LDA (VWN) predicts that CdSnTe2 (P4mm, tetragonal) (remark: doubtful) has a mean Fermi velocity of 4.586 10⁵ m/s.

r²SCAN predicts that moncheite (PtTe2) (remark: doubtful) has a mean Fermi velocity of 5.646 10⁵ m/s.

GGA-PBE gives alpha-NaFeO2-type LiNiO2 (-1.5% biaxial strain in the (0001) plane) a mean Fermi velocity of 1.614 10⁵ m/s, a spin polarisation near the Fermi level of 99.97 %, a largest spin moment on one atom of 0.766 μB, an energy relative to the unstrained cell of 4.198 meV/atom and a mean in-plane stress, positive in tension of -4.986 GPa.

r²SCAN gives B19 WIr (Pmma) (remark: doubtful) a mean Fermi velocity of 5.769 10⁵ m/s.

LAK gives HfTiN2 (P-6m2, hexagonal) (remark: doubtful) a mean Fermi velocity of 4.187 10⁵ m/s.

GGA-PBEsol predicts that Sb (Pm-3m) has a mean Fermi velocity of 16.20 10⁵ m/s, a shear modulus (Hill average) of 23.84 GPa, a Young's modulus (Hill average) of 63.63 GPa, an elastic constant C11 of 157.5 GPa, an elastic constant C12 of 17.26 GPa and an elastic constant C44 of 9.21 GPa. As measured, Sb (R-3m) has a shear modulus of 19.719 GPa (wire) and a Young's modulus of 75.8 GPa.

GGA-PBE gives TiMoAl2 (P4/mmm) (remark: doubtful) a mean Fermi velocity of 2.938 10⁵ m/s.

revTPSS gives TiCoMoAl (F-43m, cubic) (on the lattice of TiWMoAl) (remark: doubtful) a mean Fermi velocity of 2.645 10⁵ m/s.